Q: What does HSE06-D3(BJ)//r2SCAN+rVV10 give for the etch step (*Ge)(*GeH)2Ge• + CH3Cl(g) → (*Ge)(*GeH)2GeCl + CH3(g) (the dangling bond taking Cl from CH3Cl) on Ge(110) surface with each topmost Ge atom bonded to one H atom (A_cell = 1.36 nm²) (remark: its k-points omit Γ, so the gap may be too wide)?
A: The theoretical pre-reaction bandgap of the thin slab with surface states is 1.14 eV, the E_HOMO (slab, before reaction, vs. vacuum) is -5.04 eV, the vacuum-aligned LUMO level of the starting slab is -3.90 eV, the theoretical electronic band gap of the thin slab in the transition structure, with surface states included is 1.38 eV, the theoretical electronic band gap of the thin slab model at the end of the step, including surface states, with any evolved gas removed is 2.47 eV and the vacuum-referenced energy of the slab's highest occupied state after reaction and desorption of any volatile product is -5.38 eV.